According to AM05, orthorhombic Co1 Ni1 Ru1 V1 [Pmmm, orthorhombic] has a cell volume per atom of 11 Å³/atom.
At the r²SCAN level, cubic Co1 Nb6 Pt1 [Pm-3, cubic] shows a cell volume per atom of 17 Å³/atom.
At the PET-MAD-S 1.6 (machine-learned potential) level, monoclinic Hf1 Si8 Zr3 [Cm, monoclinic] (Cm atomic arrangement) shows a cell volume per atom of 17 Å³/atom.
At the r²SCAN level, WAs2 [C2/m] (-1.2% biaxial strain in the (100) plane) shows a cell volume per atom of 17 Å³/atom.
At the SevenNet-0 (machine-learned potential) level, hexagonal Al6 Au1 Cu1 La6 Si4 [P-62m, hexagonal] (+3% equibiaxial strain in (0001)) shows a cell volume per atom of 23 Å³/atom.
According to TPSS, tetragonal Mg2 N4 Si1 Sn1 [I-42m, tetragonal] has a cell volume per atom of 12 Å³/atom.
According to r²SCAN+D3(BJ), trigonal Pt2 S2 Se4 Sn1 [P3m1, trigonal] has a cell volume per atom of 22 Å³/atom.
According to HSE06, Au5Ge [R32] has a cell volume per atom of 18 Å³/atom.